Calculated properties

| Compound | System | Theory | R(H-Ge) in the transition-state geometry, new bond [Å] | R(Ge-Cl) in the transition-state geometry, new bond [Å] | TS bond length of the H–Ge bond that is cleaved [Å] | TS bond length of the Ge–Cl bond that is cleaved [Å] | Lower bound on the magnitude of the imaginary frequency at the transition state [cm⁻¹] |
|---|---|---|---|---|---|---|---|
| Cl-covered Ge(111) | reaction GeH4(g) + Cl* → H* + GeH3Cl(g) (exchange with a surface group; the two bonds swap partners) at a surface Ge atom, 1.25 nm² cell | r²SCAN+rVV10 | 1.74 | 2.55 | 1.88 | 2.37 | 417 |